With HSE06, we obtain for O at the N position in β-Si3N4 (charge -2, spin 1/2, on the N site with 3 Si at a mean 1.74 Å, about C1 symmetry, nucleus: N with 3 Si at 1.73 to 1.78 Å, 1.78 Å from the atom with the most spin) (remark: this charge is never the stable one) an isotropic hyperfine parameter A_iso of ¹⁴N of 42.3 MHz, a ¹⁴N dipolar HFCC A_dip (A∥ = A_iso + 2A_dip) of 2.05 MHz, a ¹⁴N nuclear quadrupole coupling constant of -2.16 MHz, an asymmetry parameter η of 0.20, a net unpaired spin inside the atomic Voronoi polyhedron of 0.060 electrons and a s contribution to the site's PAW-sphere spin magnetisation of 0.013 electrons.
Calculations on a N-site vacancy in sinoite (Si2N2O) (charge +2, spin 1/2, about C1 symmetry, nucleus: N with 3 Si at 1.68 to 1.75 Å, 3.21 Å from the atom with the most spin) with PBEsol on HSE06 geometries (remark: this charge is never the stable one) yield an isotropic hyperfine parameter A_iso of ¹⁴N of 8.05 MHz, a ¹⁴N dipolar HFCC A_dip (A∥ = A_iso + 2A_dip) of 5.08 MHz, a ¹⁴N nuclear quadrupole coupling constant of -1.59 MHz and a net unpaired spin inside the atomic Voronoi polyhedron of 0.096 electrons.
With HSE06, we obtain for N on the Ga site in wurtzite GaN in P63mc (charge -1, spin 1/2, about Cs symmetry, nucleus: N with 1 N at 1.46 Å and 3 Ga at 1.98 to 2.14 Å, 1.46 Å from the atom with the most spin, mean of 2 alike) an isotropic hyperfine parameter A_iso of ¹⁴N of -1.33 MHz, a ¹⁴N dipolar HFCC A_dip (A∥ = A_iso + 2A_dip) of 3.38 MHz, a ¹⁴N nuclear quadrupole coupling constant of 3.59 MHz, an asymmetry parameter η of 0.27, a net unpaired spin inside the atomic Voronoi polyhedron of 0.057 electrons and a p-projected spin magnetization within the atom's PAW sphere of 0.024 electrons.
Calculations on Ge at the N position in w-AlN (charge +1, spin 1, about Cs symmetry, nucleus: N with 4 Al at 1.88 to 1.91 Å, 3.24 Å from the atom with the most spin) with r2SCAN on HSE06 geometries (remark: in a test radical the isotropic part was over 25% off the all-electron value) yield an isotropic hyperfine parameter A_iso of ¹⁴N of 5.17 MHz and a ¹⁴N dipolar HFCC A_dip (A∥ = A_iso + 2A_dip) of 1.38 MHz.